First-principles data

With r²SCAN+rVV10, we obtain for ScGeBiTe<sub>4</sub> (space group No. 160) a cell parameter a of 4.240 Å, a c of 41.34 Å, a theoretical density of 6.478 g/cm^3, a mean nearest-neighbour distance of 2.951 Å and an average layer-to-layer distance of 13.78 Å.